Within r2SCAN meta-GGA, cubic MgNiPdSn [F-43m] is found to have a R(450 nm) of 52 %, a R(550 nm) of 37 %, a R(633 nm) of 33 % and a R(650 nm) of 35 %.

monoclinic Rb2PbZn2S4 [C2/m] was studied in r2SCAN+rVV10, where its splitting of the top two valence bands equals 0.88 eV.